formula & space group & method & result & measured \\
\hline
KSc3Zr2Os2Ir2Au2 & P4/mmm & DFT-PBEsol & rigidity modulus 44 GPa; E-modulus 115 GPa & - \\
Sc$_5$Sb$_4$Te & #71 & r2SCAN+rVV10 & rigidity modulus 44 GPa; E-modulus 110 GPa & - \\
HfGe$_7$Si$_4$Se$_{24}$ & #1 & r2SCAN+rVV10 & rigidity modulus 13 GPa; E-modulus 34 GPa & - \\
LiZn$_2$AlS$_4$ & #31 & DFT-r2SCAN & rigidity modulus 30 GPa; E-modulus 76 GPa & - \\
Ni$_3$In$_2$Sb & #164 & DFT-r2SCAN & rigidity modulus 54 GPa; E-modulus 141 GPa & - \\
Ba3Si2O7 & P21/c & DFT-r2SCAN & rigidity modulus 29 GPa; E-modulus 75 GPa & - \\
GeSe2 & Fdd2 & r2SCAN+rVV10 & rigidity modulus 13 GPa; E-modulus 32 GPa & GeSe2 (amorphous): shear modulus 10 GPa, Young's modulus 27.5 GPa \\
Ba$_2$PdO$_3$ & #71 & r2SCAN+rVV10 & rigidity modulus 49 GPa; E-modulus 126 GPa & - \\
CsInTe$_2$ & #15 & r2SCAN+rVV10 & rigidity modulus 6 GPa; E-modulus 16 GPa & - \\
TlCa$_5$Co$_2$(SeO$_3$)$_8$ & #5 & r2SCAN+U & rigidity modulus 16 GPa; E-modulus 43 GPa & - \\
HfTa$_2$Co$_2$CuInSnGe & #156 & DFT-r2SCAN & rigidity modulus 89 GPa & - \\
Ir3Pd13Sb16 & P2/m & DFT-r2SCAN & rigidity modulus 35 GPa; E-modulus 95 GPa & - \\